Task: estimate the r2SCAN+D3(BJ)-ATM result for Ag2 As1 N4 P1 (I-4, #82).
Answer: static dielectric constant 11.4

Q: What does DFT (PBEsol) give for Ge5Sn3 (R3m)?
A: The lowest optical phonon at the zone centre (negative if imaginary) is 36.52 cm⁻¹.

Task: estimate the DFT (PBEsol) result for Al2 Pt1 Ti1 (P4/mmm, #123) (on the lattice of TiNiAl2).
Answer: density of states within about 0.2 eV of the Fermi level 0.325 states/eV per atom, mean Fermi velocity 3.963 10⁵ m/s, Drude plasma energy (mean over directions) 3.637 eV, Drude plasma energy (in the basal plane) 3.372 eV, Drude plasma energy (along c) 4.116 eV and resistivity times mean free path, ρλ (mean over directions) 19.48 10⁻¹⁶ Ω m²

Q: What does DFT (PBEsol) give for BaAl2GaSi (I4mm)?
A: The elastic Debye temperature is 323.9 K.